TM gives a (110) slab of MoZrO4 (I4_1/amd) (t_film = 3.5 Å) an ionization energy of 3.45 eV. r2SCAN predicts that the neutral O vacancy (VO) in actinium oxychloride (P4/nmm) (24-atom supercell, referenced to the pure elements) has a formation energy of 7.06 eV.